Formula  Space group  System  Theory  Remark  Net spin on the atom (in its Voronoi cell) [electrons]
diamond cubic Si  Fd-3m  B on Si's site next to Ga on Si's site, charge -1, spin 1/2, about C3v symmetry, nucleus: Si with 4 Si at 2.36 Å, 6.47 Å from the atom with the most spin, mean of 3 alike  PBEsol on HSE06 geometries  probably depends on the cell's size  0.010
4H-carborundum  -  interstitial Co, 4H polytype, charge +1, spin 1, about C3v symmetry, nucleus: Si with 4 C at 1.87 to 1.88 Å, 3.96 Å from the atom with the most spin, mean of 3 alike  PBEsol on HSE06 geometries  -  0.019
monoclinic HfO2  P21/c  interstitial Ta, charge +2, spin 1/2, about C1 symmetry, nucleus: Hf with 7 O at 2.05 to 2.25 Å, 3.83 Å from the atom with the most spin  PBEsol on HSE06 geometries  -  0.003